1. CaPb in P4/mmm, (110) facet, 12.6 Å thin film: DFT-PBEsol surface energy per unit area 0.6 J m⁻²
2. ordered ScSe0.8S0.2 in Immm, (010) facet, 5.3 Å thin film: hybrid DFT (HSE06) (remark: doubtful: it includes the strain energy of another functional's geometry) surface energy per unit area 0.3 J m⁻²
3. ordered InP0.5As0.5 in Pca2_1, (100) facet, 10.9 Å thin film: r2SCAN+SOC (remark: doubtful: it includes the strain energy of another functional's geometry) surface energy per unit area 0.5 J m⁻²
4. MgHfPtZn in F-43m, (110) surface, 6.8 Å film: DFT-PBEsol surface energy per unit area 1.6 J m⁻²
5. Au2Pt3 in R-3m, (0001) facet, 11.6 Å thin film: DFT-PBEsol surface energy per unit area 1.7 J m⁻²
6. Cl2H2MnO in Pnma, (100) facet, 8.9 Å thin film: N12 (remark: doubtful: it includes the strain energy of another functional's geometry) surface energy per unit area 0.1 J m⁻²
7. ScPd2Cu in I4/mmm, (100) surface, 8.0 Å film: r2SCAN+SOC surface energy per unit area 1.7 J m⁻²
8. AsBaSb in P2_1/m, (010) facet, 4.3 Å thin film: PET-MAD-S 1.6 (machine-learned potential) surface energy per unit area 0.5 J m⁻²
9. La2Ni3Si2 in C2/m, (001) facet, 5.9 Å thin film: r2SCAN+rVV10 (remark: doubtful: it includes the strain energy of another functional's geometry) surface energy per unit area 1.7 J m⁻²
10. BaLiP in P6_3/mmc, (11-20) facet, 11.2 Å thin film: MS2 (remark: doubtful: it includes the strain energy of another functional's geometry) surface energy per unit area 0.8 J m⁻²
11. VCr3 in Cmcm, (001) surface, 6.0 Å film: DFT-PBEsol surface energy per unit area 3.6 J m⁻²
12. Hf3Mo2Pd in Cmmm, (010) surface, 6.9 Å film: DFT-PBEsol surface energy per unit area 2.7 J m⁻²
13. LuSeO3F in P21/m, (100) surface, 8.5 Å film: TM (remark: doubtful: it includes the strain energy of another functional's geometry) surface energy per unit area 0.5 J m⁻²
14. Y3Sc2 in C2/c, (001) surface, 12.4 Å film: N12 (remark: doubtful: it includes the strain energy of another functional's geometry) surface energy per unit area 1.4 J m⁻²
15. MoNbW4 in Amm2, (010) facet, 4.7 Å thin film: DFT-PBEsol surface energy per unit area 3.8 J m⁻²
16. Hf4MoPd3 in P4/mmm, (110) facet, 11.5 Å thin film: DFT (r2SCAN) surface energy per unit area 1.8 J m⁻²